First-principles data

| compound | symmetry | system | theory | remark | result |
|---|---|---|---|---|---|
| YScIn2N4 | R-3m | R-3m ordered phase, 33% dissimilar pairs | LDA | doubtful: it includes the strain energy of another functional's geometry | energy relative to the R3m order 0.337 meV/atom |
| CoNiAu2Sn4 | C2/m | - | r²SCAN | - | lattice constant a 12.75 Å; lattice constant b 4.121 Å; lattice constant c 7.143 Å; density 10.54 g/cm³; mean distance to the nearest neighbour 2.605 Å; β of the conventional cell 124.0 ° |
| CoFePBr | - | ultrathin sheet, lattice fixed to that of MnFePBr | GGA-PBE | doubtful | work function 5.4 eV |
| In2AlPAs2 | Cm | pressurized to 3 GPa | LDA | - | volume 24 Å³ per atom |
| MgCo2O3 | P3m1 | pressurized to 16 GPa | SevenNet-l3i5 (machine-learned potential) | doubtful: it relaxed to a cell whose proportions differ from the given one's by over 8% | volume 11 Å³ per atom |
| CsPbBr2I | Amm2 | - | revTPSS | - | calculated smallest direct gap 1.714 eV |
| YSc6InN8 | Cmmm | +3% isotropic strain within the (001) plane | PET-OMAD-S (machine-learned potential) | - | volume 12 Å³ per atom |
| InCo3BiS2 | R-3m | +1.5% isotropic strain within the (0001) plane | GGA-PBEsol | - | volume 16 Å³ per atom |